First-principles data

Q: What does scalar-relativistic r²SCAN give for the Co–Ru pair (neutral atoms, isolated) (lowest electronic state found, spin-unrestricted)?
A: The expectation value of S² (1.3 Å apart) is 0.89, the expectation value of S² (1.4 Å apart) is 0.81, the expectation value of S² (1.5 Å apart) is 3.78, the expectation value of S² (1.6 Å apart) is 3.77, the expectation value of S² (1.8 Å apart) is 8.80 and the expectation value of S² (2 Å apart) is 8.81.

Q: What does LAK ΔSCF on r²SCAN geometries give for an O atom (neighbours Ga at 1.81 Å (which has 4 O), Ga at 1.83 Å (4 O), In at 2.41 Å (5 O); 3.91 Å from the defect) at an O vacancy holding two H (charge 0; as two H on metals; the missing O was bonded to 2 In, 1 Ga and 1 Zn; nearest metals In at 1.8 Å, Ga at 2.1 Å, Zn at 2.4 Å, In at 2.4 Å and In at 3.4 Å) in amorphous 2:3:1 indium-gallium-zinc oxide (remark: not checked against measurements; a learned potential made the glass)?
A: The core-level O 1s binding-energy shift (relative to its element's mean in the defect-free film) is 0.07 eV.